HSE06 run on Ti2Mn2CoIrSi2 (P-4m2), (101)-oriented surface, top layer 2 Ti, then CoIr, from the bulk band edges finished: conduction band minimum below the vacuum level = 2.54 eV
r2SCAN run on orthorhombic Sr2Si (Pnma), (100) surface, ending in Sr over Sr and 2 Si, from the bulk band edges finished: conduction band minimum below the vacuum level = 1.61 eV
r2SCAN run on Mg2InSbO6 (R3), (11-20)-oriented surface, top layer O, then O, O and Mg2InSb, from the bulk band edges finished: conduction band minimum below the vacuum level = 4.95 eV
HSE06 run on perovskite SrBiO3, (001)-oriented surface, top layer 2 O, then 2 Bi, from the bulk band edges finished: conduction band minimum below the vacuum level = 3.92 eV
HSE06 run on orthorhombic perovskite NaNiF3, (010)-oriented surface, top layer F, then Ni, from the bulk band edges finished: conduction band minimum below the vacuum level = 1.60 eV
HSE06 run on Pb6CdTeO10 (C2221), (011)-oriented surface, top layer O (out of CdO), then 2 Pb (out of Pb2O2), 2 O (out of Pb2O2), PbO, Cd (out of CdO) and O, from the bulk band edges finished: conduction band minimum below the vacuum level = 2.93 eV
HSE06 run on ordered Mg0.25Hg0.75Se (I-42m), (110)-oriented surface, top layer Hg2Se2, then MgHgSe2, from the bulk band edges finished: conduction band minimum below the vacuum level = 5.37 eV
r2SCAN+rVV10 run on K2Mg(CO3)2·4H2O (P21/c), (10-2)-oriented surface, top layer H, then K, from the bulk band edges finished: conduction band minimum below the vacuum level = -0.12 eV
HSE06 run on AgCuIn2Te2Se2 (C2), (11-1)-oriented surface, top layer Se, then In, from the bulk band edges finished: conduction band minimum below the vacuum level = 4.81 eV
HSE06 run on C8H18Cu3N12O6S2 (P-1), (1-10)-oriented surface, top layer H (out of HN), then half a plane of H, N (out of HN) and H, from the bulk band edges finished: conduction band minimum below the vacuum level = 3.33 eV
r2SCAN run on Ba2BiIrO6 (P-1), (110) surface, ending in O over 2 Ba, from the bulk band edges finished: conduction band minimum below the vacuum level = 2.15 eV
r2SCAN run on Nd2Ta2O7Cl2 (C2/m), (010)-oriented surface, top layer Nd2Ta2O7Cl2, then Nd2Ta2O7Cl2, from the bulk band edges (remark: 4f levels left out) finished: conduction band minimum below the vacuum level = 2.97 eV
HSE06 run on ScGa3N4 (Cm), (010) surface, ending in ScGa3N4 over ScGa3N4, from the bulk band edges finished: conduction band minimum below the vacuum level = 2.33 eV
r2SCAN run on Ca4MgS5 (Immm), (105) surface, ending in Ca4MgS5 over Ca4MgS5, from the bulk band edges finished: conduction band minimum below the vacuum level = 2.16 eV
HSE06 run on antiperovskite Ca3BiN (Pm-3m), (110)-oriented surface, top layer half a plane of Ca, then CaBiN, from the bulk band edges finished: conduction band minimum below the vacuum level = 0.92 eV
HSE06 run on Lu2Si2O7 (P21/c), (001)-oriented surface, top layer half a plane of O, then Si, O, Lu, O, O, O, Lu, O, Si and 2 O, from the bulk band edges finished: conduction band minimum below the vacuum level = 1.76 eV
r2SCAN+U run on Ag2VO(P2O7) (P21/c), (010)-oriented surface, top layer O, then Ag, from the bulk band edges finished: conduction band minimum below the vacuum level = 4.20 eV
r2SCAN run on SrCuO2 (Cmcm), (010) surface, ending in O over Sr, from the bulk band edges finished: conduction band minimum below the vacuum level = 1.83 eV
HSE06 run on cubic RbNiF3, (210)-oriented surface, top layer half a plane of RbF, then NiF2, from the bulk band edges finished: conduction band minimum below the vacuum level = 1.16 eV
r2SCAN run on BaCuSeF (P4/nmm), (102) surface, ending in CuF over Ba, from the bulk band edges finished: conduction band minimum below the vacuum level = 1.66 eV
r2SCAN+rVV10 run on K2PdBr4 (P4/mmm), (111)-oriented surface, top layer Br, then K2PdBr2, from the bulk band edges finished: conduction band minimum below the vacuum level = 4.83 eV
HSE06 run on Ba(N3)Cl (P21/m), (011) surface, ending in 3 N over Cl, from the bulk band edges finished: conduction band minimum below the vacuum level = 1.91 eV
r2SCAN+U run on Mg7NiO8 (P4/mmm), (001) surface, ending in Mg2O2 over Mg2O2 and Mg2O2, from the bulk band edges finished: conduction band minimum below the vacuum level = 0.96 eV
HSE06 run on Ba2AgTeO6 (I4/m), (101)-oriented surface, top layer O, then Ba, O and O, from the bulk band edges finished: conduction band minimum below the vacuum level = 4.92 eV
r2SCAN+rVV10 run on SiS2-type BeBr2, (120)-oriented surface, top layer Br, then Be2Br2, from the bulk band edges finished: conduction band minimum below the vacuum level = 1.46 eV
r2SCAN run on Ba2MoO5 (P1), (001) surface, ending in O over Ba, O and Ba, from the bulk band edges finished: conduction band minimum below the vacuum level = 2.43 eV
HSE06 run on ZnRhF6 (R-3), (01-12)-oriented surface, top layer F, then 2 F, from the bulk band edges finished: conduction band minimum below the vacuum level = 8.14 eV
HSE06 run on Ba3Ti2S7 (I4/mmm), (101)-oriented surface, top layer half a plane of Ba, then S, from the bulk band edges finished: conduction band minimum below the vacuum level = 4.04 eV
HSE06 run on Ba2MnSi2O7 (C2/c), (110)-oriented surface, top layer O, then O and BaSi, from the bulk band edges finished: conduction band minimum below the vacuum level = 1.19 eV
HSE06 run on MnMo2F12 (P-1), (001)-oriented surface, top layer F, then F and F, from the bulk band edges finished: conduction band minimum below the vacuum level = 5.75 eV
HSE06 run on ordered Sn0.5Ge0.5Se (Pmc21), (110)-oriented surface, top layer Se, then Se and SnGe, from the bulk band edges finished: conduction band minimum below the vacuum level = 4.17 eV
HSE06 run on SrAlSiH (P3m1), (11-20) surface, ending in SrAlSiH over SrAlSiH, from the bulk band edges finished: conduction band minimum below the vacuum level = 3.14 eV